Computed values

According to PBEsol+DMFT, Ba₂MnSe₄ (Fmmm) (ε = -3% along [100], all other strain components zero) (remark: not the ground state) has a max. long-lived d moment (PM state) of 3.421 μ_B and a largest instantaneous d-shell magnetic moment of 3.612 μ_B.

According to r2SCAN+rVV10, GeSiC2 (R3m) has a min. optical phonon freq. at Γ (imag. as negative) of 175.7 cm^-1.

At the HSE06 hybrid DFT level, Ta4SnC2As (P-6m2) (+1.6% biaxial strain in the (0001) plane) shows a calculated energy gap of 0.0 eV.

According to AM05, Sn4ZnSe2Te3 (R3m) (remark: doubtful: the gap is so narrow that the bands may be inverted) has an electron band mass of 0.20 mₑ.

According to MACE-MPA-0 (machine-learned potential), Sc₆FeAg₂ (Amm2) (remark: doubtful) has a formation energy from the elements of -0.2 eV/atom.

At the HSE06 hybrid DFT level, CN (Pnnm) (16 GPa) shows a calculated direct band gap of 6.315 eV and a hole conductivity effective mass (directional harmonic mean) of 0.649 mₑ.

According to r2SCAN meta-GGA, Hf₆AlGa (P6̄m2) has a calculated energy gap of 0.0 eV.

At the r2SCAN meta-GGA level, Ti₄W₅ (I4/mmm) (uniaxial [100] strain of +3.6%) shows a unit-cell parameter c of 3.128 Å, a theoretical density of 12.54 g/cm3, a mean nearest-neighbour distance of 2.710 Å, a shortest W nearest-neighbour distance of 2.693 Å, a distance from W to its farthest first-shell neighbor of 3.144 Å and a mean strain normal to the load axis of -1.112 %.

According to r2SCAN meta-GGA, NiAs-type MgTe (uniaxial [11̄00] strain of +1%) has a hole conductivity effective mass (directional harmonic mean) of 0.342 mₑ, a strain energy of 0.533 meV per atom and a uniaxial stress (+ tensile, − compressive) of 0.657 GPa.

At the DFT (PBEsol) level, CdSc2HfO6 (P-6m2) shows a mean atomic volume of 13 Å^3/atom.

According to r2SCAN meta-GGA, cubic TaC (-1.6% (001) biaxial strain) has a min. optical phonon freq. at Γ (imag. as negative) of 513.2 cm^-1.

At the GAM level, Ta5Mn4Ni (P4/mmm) shows a mean atomic volume of 14 Å^3/atom.

According to BEEF-vdW, Ni₆CuAgGa₄ (I4/mmm) has a mean atomic volume of 13 Å^3/atom.

According to r2SCAN meta-GGA, Nb₁₂O₂₉ (C2/m) (+0.8% (100) biaxial strain) has a density of states within about 0.4 eV of the Fermi energy of 0.178 states/eV per atom, a strain energy of 1.596 meV per atom and a ⟨σ∥⟩ (tension positive) of 2.257 GPa.

At the r2SCAN meta-GGA level, VCo₃ (I4/mmm) (remark: doubtful: it includes the strain energy of another functional's geometry) shows a formation energy from the elements of 0.0 eV/atom.

According to DFT (PBEsol), Pt8Zr (I4/mmm) has a formation energy from the elements of -0.5 eV/atom.